Simulation summary

Formula	Case	Method	Distance between O and its nearest N neighbour [angstrom]	Spring constant for stretching between oxygen and the closest nitrogen atom [eV/Å²]	Distance between O and its nearest Al neighbour [angstrom]	Spring constant for stretching between oxygen and the closest aluminum atom [eV/Å²]	Interatomic distance r_O–Al (2nd nearest Al) [angstrom]	Radial O–Al force constant k<sub>r</sub> (2nd closest neighbouring Al atom) [eV/Å²]
w-aluminum nitride	oxygen at an interstitial site, charge state +1, 1 unpaired electron	PBEsol	1.38	29.0	1.83	8.5	1.83	9.2